Computed values

Formula  Case  Functional  Remark  log₁₀ of the net reaction rate per surface site (s⁻¹) at 150 °C, side reactions ignored  log₁₀ of the net reaction rate per surface site (s⁻¹) at 250 °C, side reactions ignored  log₁₀ of the net reaction rate per surface site (s⁻¹) at 350 °C, side reactions ignored
amorphous SiO2 with 4.1 OH per nm²  reaction [C8H17O3P]H* + RuO4 → [C8H17O3P]ORuO2(OH)* at a full inhibitor layer of octylphosphonic acid (bound by OctPO3H2 + OH* → PC8H18O3* + H2O; 4.1 per nm²), less one molecule per cell,, 1.45 nm² cell, gas at 10 Pa  transition-state theory on optB88-vdW//r²SCAN+rVV10  not checked against measurements; an unconfirmed saddle; one patch of a glass that a learned potential made; the reference layer relaxed to a lower form; the slab has a lower form; with estimated vibrations  -7.0  -5.5  -5.2